## second intermediate in the aqueous cleavage of the Si-O bond of Si(OH)2-O in the ring Si(OH)2O(SiH2O)3 (a cluster model of SiO2) by H3PO4, 3 further explicit waters, etchant at 1 mol/L, associative path; at this point: adduct
ωB97M-V/SMD//B3LYP-D4 results
Si-O WBO (bond to leaving group): 0.31
IAO-derived charge of the silicon center: 1.88 e
IAO-derived partial atomic charge on the O being displaced: -0.84 e

## the second transition state in the aqueous cleavage of the Si-O bond of Si(OSiH3)2(CH3)-OSiH3 (a cluster model of a low-k organosilicate) by HF2⁻, 3 further explicit waters, etchant at 1 mol/L, associative path; at this point: Si-O breaks and H transfer
ωB97M-V/SMD//B3LYP-D4 results
Si-O WBO (bond to leaving group): 0.27
IAO-derived charge of the silicon center: 1.82 e
IAO-derived partial atomic charge on the O being displaced: -0.90 e